Calculations on O_i point defect near the interface of a-HfO2 on a-InGaZn4O7 (defect bonded to 2 Ga and 2 Zn at q = 0 and to 2 Ga and 2 Zn at q = -2, located in amorphous InGaZn4O7 5.1 Å from interface 2) with HISS (remark: one site in one model; a metastable level in HSE06; the defect moves or rebonds away from this site; the same calculation in HSE06 missed its lab check) yield a (-1/-2) charge transition level above the VBM of amorphous InGaZn4O7 of 1.89 eV.

Calculations on the dissociation of adsorbed NiCl2 into adsorbed NiCl and Cl on Al/Ni-terminated NiAl(110) with 12.8 preadsorbed Al atoms per nm² (lateral cell area: 0.94 nm²) with harmonic transition-state theory on optB88-vdW//rev-vdW-DF2 (remark: the same calculation in rev-vdW-DF2 missed its lab check on clean surfaces' barriers) yield a reactive sticking coefficient at 300 °C (log10) of 0.0.

Calculations on a freestanding 1.75-nm-thick (001)-oriented thin film of TiSi in Pnma (28 atomic planes, Si/Ti termination top and bottom, bulk-truncated distance to the next Si/Ti layer 1.13 Å, 300 K, I ∥ [010]) with RPBE on rescaled r2SCAN geometries (remark: not checked against measurements) yield a ballistic electrical conductance per unit width with a rigid -0.2 eV shift of the Fermi level of 8.60 G₀/nm, a ballistic electrical conductance per unit width with a rigid -0.1 eV shift of the Fermi level of 7.51 G₀/nm, a ballistic electrical conductance per unit width with a rigid +0.1 eV shift of the Fermi level of 5.89 G₀/nm and a ballistic electrical conductance per unit width with a rigid +0.2 eV shift of the Fermi level of 6.15 G₀/nm.

Calculations on O diffusion along the Σ9 (111)/(-1-15)[1-10] asymmetric tilt grain boundary in fcc Cu with r2SCAN meta-GGA (remark: this method missed its lab check) yield a migration activation energy Em of the O interstitial along [1-10] of 0.21 eV and a migration activation energy Em of the O interstitial along [11-2] of 1.54 eV.

With transition-state theory on PBEsol, we obtain for a single Ru adatom at the triangular-microfacet B-type step edge of Ru(0001), Ni-substituted at every third edge site (remark: the same calculation in r2SCAN+rVV10 missed its lab check on barriers; a lower route may have been missed; functionals disagree on its spin; the added element's arrangement is assumed) a per-path rate constant for adatom hopping on the terrace at 25 °C of 2.6 s⁻¹, a per-path rate constant for adatom hopping on the terrace at 100 °C of 700 s⁻¹, a per-path rate constant for adatom hopping on the terrace at 250 °C of 420000 s⁻¹ and a per-path rate constant for adatom hopping on the terrace at 400 °C of 1.5e+07 s⁻¹.

With ωB97X-D3(BJ), we obtain for the addition reaction MoO2Br2 + H2S → MoO(OH)(SH)Br2 in the gas phase a product H-S distance for the bond that was broken of 2.64 angstrom, a product Mayer bond order for the broken hydrogen–sulfur bond of 0.00, a Mo-S distance in the product (new bond) of 2.37 angstrom, a Mayer bond order (MBO) of the newly formed Mo–S bond in the product of 1.09, a H-O distance in the product (new bond) of 0.97 angstrom and a Mayer bond order (MBO) of the newly formed H–O bond in the product of 0.93.

Calculations on a H(i)-Hf(Ge) pair in α-quartz GeO2 in P3121 (charge 0, spin 1/2, about C1 symmetry, nucleus: O with 1 H at 0.98 Å, 1 Hf at 2.02 Å and 1 Ge at 2.18 Å, 2.18 Å from the atom with the most spin) with HSE06 hybrid DFT (remark: this charge is never the stable one) yield an oxygen-17 hyperfine interaction tensor eigenvalue closest to zero of -123 MHz, a ¹⁷O HFC principal value Aii (second largest in magnitude) of -124 MHz, a ¹⁷O principal hyperfine coupling constant (largest in magnitude) of -199 MHz and an A_iso^core(¹⁷O) of 18.8 MHz.

With LC-ωPBE-D3(BJ)/SMD//B3LYP-D4, we obtain for the reaction CH3C(O)OOH + SiH2(OH)(GeH3) → CH3COOH + SiH(OH)2(GeH3) in aqueous solution (un-ionized molecules at 1 M in pure water, without explicit solvation) (remark: checked against only a few measurements) a ΔG of reaction (25 °C) of -442.4 kJ/mol.

With r2SCAN meta-GGA, we obtain for an In atom (bonded to 5 O; to 6 O without the defect; 2.44 Å from the defect) at an O vacancy holding one H (charge +1; as H on metal; the missing O was bonded to 4 In; nearest metals In at 2.1 Å, In at 2.2 Å, In at 2.4 Å, In at 2.7 Å and Zn at 3.0 Å) in a-In–Ga–Zn–O with cation ratio In:Ga:Zn = 2:1:3 (remark: such values missed their lab check, which had only other elements; a learned potential made the glass) a ¹¹⁵In quadrupolar coupling constant C_Q of 332 MHz and a quadrupole asymmetry parameter η of 0.47.

Calculations on near-interface C interstitial in Si4O5N2/Si(001) (0.7 Å into the Si from interface 2, bonded to 1 H + 3 Si at charge +2, bonded to 3 Si at charge -2) with HSE06 hybrid DFT (remark: one site in one model; one charge is only metastable; includes a wider rearrangement of the stack; its rebonding leaves an atom further out short of a bond; this method missed its lab check) yield an Et − Ev (0/-1), Si of 1.28 eV, an EC − Et (0/-1, Si) of -0.15 eV, a (0/-1) charge transition level above the VBM of amorphous Si4O5N2 of 3.49 eV and an energy from the 0/-1 transition level up to the amorphous Si4O5N2 CBM of 2.51 eV.

Calculations on N trapped at a vacancy of Si in TaSi2 in P6222 (N next to 1 Si and 2 Ta, including the vacancy's formation, N taken from N2 gas, removed Si referred to the pure element) with r2SCAN+rVV10 on rescaled r2SCAN geometries (remark: not checked against measurements) yield a heat of solution without zero-point correction of 2.52 eV and an energy of solution corrected for zero-point vibrations using r2SCAN frequencies of 2.54 eV.

With r2SCAN+rVV10, we obtain for a surface Mo atom (bonded to H and 10 Mo, and to C of the adsorbate; level with the adsorbate-free surface's top heavy atom; one of 2 alike) beside reacted SiMe3F (split into C2H6FSi (on Mo) and CH3 (on Mo)) on clean Mo(110) surface (adsorbed at an areal density of 0.89/nm²) (remark: other products may be lower) a d(Mo–H) of 2.10 angstrom, a Mo-Mo bond length (min) of 2.66 angstrom, a maximum Mo–Mo bond length of 3.16 angstrom and a bond length between surface Mo and adsorbate C of 2.36 angstrom.

Calculations on an H atom (of a hydroxyl; nearest O at 0.985 and 2.30 Å; its O has In at 2.19 Å (which has 6 O), In at 2.32 Å (5 O), In at 2.41 Å (6 O); H at 1.59 Å) at two interstitial H from a split H2 (charge 0; as one H on metal and a hydroxyl; the metals nearest to either H are Zn at 1.7 Å, Zn at 2.0 Å, In at 2.5 Å, In at 2.6 Å and In at 2.6 Å) in a-In–Ga–Zn–O with cation ratio In:Ga:Zn = 5:1:3 with r2SCAN meta-GGA (remark: such values missed their lab check, which had only other elements; a learned potential made the glass) yield a ²H QCC (C_Q) of 0.239 MHz and a quadrupole asymmetry parameter η of 0.04.

With r2SCAN+rVV10, we obtain for a shorted capacitor of wurtzite Ga0.67Sc0.33N (0001) between Zr(0001) electrodes (8 cation planes thick, ordered alloy with zigzag chains of the rarer cation, hcp Zr strained to fit the film, single domain, planes counted from the interface that the polarization points away from) (remark: not checked against measurements; an interface reacted) an average Bader charge of the cations in cation plane 1 of 0.46 e, an average Bader charge of the cations in cation plane 2 of 1.67 e, an average Bader charge of the cations in cation plane 3 of 1.70 e, an average Bader charge of the cations in cation plane 4 of 1.70 e, an average Bader charge of the cations in cation plane 5 of 1.70 e and an average Bader charge of the cations in cation plane 6 of 1.70 e.

Calculations on an O atom (in C9H21O3Ti; bonded to C and Ti) of reacted Ti(OiPr)4 (split into C9H21O3Ti (on O and Zr) and C3H7O (on Zr)) on pristine monoclinic ZrO2(-111) (adsorbed at an areal density of 0.56/nm²) with HSE06 ΔSCF on r2SCAN+rVV10 geometries (remark: its lab check passed, but had no case like this; other products may be lower) yield an O 1s binding energy (referenced to the vacuum level of the adsorbate-free surface, calibrated to one measured line) of 536.48 eV and an O 1s binding energy shift relative to the substrate peak of 1.30 eV.

Calculations on Fe on C's site in Si2CN4 in Aea2 (with the pure elements as reservoirs) with HSE06 hybrid DFT (remark: a hybrid suits this metal reservoir poorly; not checked against measurements) yield a formation energy with the Fermi level at midgap of 4.02 eV, an equilibrium charge state for a mid-gap Fermi level of 0.00 e, an E_f(q = +1, EF = E_VBM) of 2.91 eV, an E_f(q = 0, EF = E_VBM) of 4.02 eV, an E_f(q = -1, EF = E_VBM) of 6.92 eV and an E_f(q = -3, EF = E_VBM) of 15.78 eV.

Calculations on a La(Hf)-La(Hf) pair in HfO2 in Pca21 (charge -1, spin 1/2, about C1 symmetry, nucleus: La with 8 O at 2.21 to 3.02 Å, part of the defect, 4.72 Å from the atom with the most spin) with HSE06 hybrid DFT (remark: this charge is never the stable one; the defect's images may have set the spin's place; the electron may be partly the host's own; the isotropic part lacks core polarization) yield an isotropic HFCC for lanthanum-139 of 28.1 MHz and a lanthanum-139 axial hyperfine parameter b (with A∥ = a + 2b) of 16.0 MHz.

Calculations on the point defect Cd(Mo) in MoP in P-6m2 (rich limits from the elemental reference phases or the onset of spontaneous vacancy formation, neglecting secondary compound phases) with optB86b-vdW on r2SCAN geometries (remark: not checked against measurements) yield a dissolution energy of Cd from bulk Cd (Mo-rich) of 3.67 eV and a dissolution energy of Cd from bulk Cd (P-rich) of 2.30 eV.

With DLPNO-CCSD(T)/CBS//B3LYP-D4 plus ωB97M-V/SMD solvation, we obtain for hydrolysis of the Si–O bond in the SiO2 cluster model Si(OH)2F-OSiH3 by H2O in aqueous solution (associative pathway in pure water, 2 extra explicit H2O) (remark: this method missed its lab check; in ωB97M-V/SMD it lies below a neighboring minimum, so is no barrier from that side) a relative free energy of the second transition structure (H transfer) at 25 °C, with the sum of the isolated reactants set to zero of 69.4 kJ/mol and a ΔG(TS3, H transfer) vs. separated reactants at 25 °C of 68.8 kJ/mol.

Calculations on antipolar orthorhombic (Pbca) HfO2 with Sc on 6.25% of the cation sites and compensating vacancies on 1.56% of the O sites (clamped to the polar phase's (001) plane at +1% biaxial strain, in its own lowest orientation, one quasi-random Hf30Sc2O63 cell) with r2SCAN+rVV10 yield a mean Sc charge state from Bader partitioning, positive for electron loss of 2.12 e, a mean Hf charge state from Bader partitioning, positive for electron loss of 2.73 e and a mean O charge state from Bader partitioning, positive for electron loss of -1.37 e.

Calculations on an O atom (bonded to 1 In, 1 Ga and 1 Zn at 1.83 to 2.25 Å) in a-In–Ga–Zn–O with cation ratio In:Ga:Zn = 2:1:1 (quenched structure 8, no defects) with LAK on r2SCAN geometries (remark: such values missed their lab check; a learned potential made the glass) yield a ¹⁷O quadrupolar coupling constant C_Q of 4.76 MHz.

With r2SCAN meta-GGA, we obtain for oxygen vacancy with 2 incorporated fluorine atoms near the interface of monoclinic HfO2(001) on amorphous SiO2 (located in the monoclinic-phase HfO2, 1.5 Å off interface #1) (remark: one site in one model; a lower state of another sort isn't counted; not checked against measurements) a binding energy (positive if bound) relative to 2 free F atoms (Fermi level at the VBM of monoclinic HfO2) of 7.00 eV and a binding energy (positive if bound) relative to 2 free F atoms (Fermi level at mid-gap of monoclinic HfO2) of 11.58 eV.

With ωB97M-V/SMD//B3LYP-D4, we obtain for the Si(OH)3-OSi(OSiH3)3 cluster model of SiO2 at the second transition state of silicon–oxygen bond scission by OH⁻ in aqueous medium (3 further explicit waters, etchant at 1 mol/L, associative path; at this point: Si-O breaks) a Wiberg bond order (WBO) of the silicon–oxygen bond to the leaving group of 0.24, an intrinsic atomic orbital partial charge on the central silicon atom of 1.89 e and an IAO-derived partial atomic charge on the O being displaced of -1.04 e.

Calculations on Mg dissolved in Hf in P63/mmc with r2SCAN meta-GGA (remark: this method missed its lab check on differences between solutes) yield a Q_vac (equilibrium, from the most stable site) of 3.50 eV.

Calculations on oxygen vacancy with incorporated hydrogen near the interface between amorphous La2O3 and the amorphous SiO2 beneath it (distance from interface 1 into the amorphous La2O3: 2.4 Å) with HSE06 hybrid DFT (remark: one site in one model; includes a wider rearrangement of the stack; not checked against measurements) yield a binding energy Eb referenced to an isolated H atom, positive for a bound state, with the defect charge unchanged at -1 of 3.29 eV.

Calculations on RuH(PF3)4(ads) → Ru(PF3)4(ads) + H(ads) on RuAl(110) with mixed Al/Ru termination with optB88-vdW//rev-vdW-DF2 (remark: the same calculation in rev-vdW-DF2 missed its lab check; the barrier may be too low, as DFT didn't follow the whole path) yield a reaction barrier measured from the adsorbed reactant of 0.22 eV.

Calculations on the reaction 2 N (adatoms) → N2(g) (desorption of a group V dimer) at two adatoms in neighbouring hollows (bare N and bare N) on clean GaN(0001) with N adatoms, strained by −3.0% in its plane (not counting the cost of moving one adatom there from the 2×2 pattern, 0.99 nm² cell) with HSE06-D3(BJ)//r2SCAN+rVV10 (remark: not checked against measurements; a spin crossing wasn't calculated; its electronic state is in doubt; the forward barrier counts from a state in which a bond has already changed) yield an activation energy from an intermediate of 3.22 eV.

With PBEsol on rescaled r2SCAN geometries, we obtain for a freestanding 1.74-nm-thick (110)-oriented thin film of TaC in Fm-3m (at 300 K, for charge transport in the [001] direction in a slab of 11 atomic planes) (remark: not checked against measurements) a ballistic electrical conductance per unit width with a rigid -0.2 eV shift of the Fermi level of 17.5 G₀/nm, a ballistic electrical conductance per unit width with a rigid -0.1 eV shift of the Fermi level of 17.8 G₀/nm, a ballistic electrical conductance per unit width with a rigid +0.1 eV shift of the Fermi level of 18.1 G₀/nm and a ballistic electrical conductance per unit width with a rigid +0.2 eV shift of the Fermi level of 19.5 G₀/nm.

With ωB97M-V//ωB97X-D3(BJ), we obtain for the gas-phase formation of Ru(C2H5)F4 and Al(C2H5)2F from RuF5 and Al(C2H5)3 via ligand exchange (remark: not checked against measurements; DFT didn't confirm the whole path; spin-contaminated; part of the path wasn't followed, so the barrier may be higher) a transition-state enthalpy at 298 K (relative to the separated reactants, quartet path) of -239.7 kJ/mol.

With r2SCAN on HSE06 geometries, we obtain for a Ta(Hf)-Sc(Hf) pair in HfZrO4 in Pc (polar orthorhombic phase, Hf and Zr in alternate (001) planes, charge +1, spin 1/2, about C1 symmetry, nucleus: O with 1 Sc at 2.16 Å, 1 Hf at 2.25 Å and 1 Zr at 2.27 Å, with the most spin) (remark: in a test radical the isotropic part was over 25% off the all-electron value) a ¹⁷O A_iso of -84.9 MHz and an axial component of the ¹⁷O hyperfine tensor, (A∥ − A_iso)/2 of -106 MHz.

Calculations on the point defect K(In) in InSb with DD-RSH-CAM yield a d_min(K–Sb), q = 0 of 3.18 angstrom and a displacement of K from the lattice site in charge state 0 of 1.62 angstrom.

With r2SCAN meta-GGA, we obtain for a Ga atom (bonded to 4 O; 3.96 Å from the defect) at interstitial H (charge -1; as H on metal; nearest metals Zn at 1.6 Å, Zn at 2.0 Å, Zn at 3.2 Å, Ga at 3.2 Å and Zn at 3.5 Å) in amorphous Ga-Zn oxide (Ga:Zn = 1:1) (remark: such values missed their lab check; a learned potential made the glass; usually not the lowest form at this charge) a C_Q(⁷¹Ga) of -21.6 MHz and a quadrupole asymmetry parameter η of 0.51.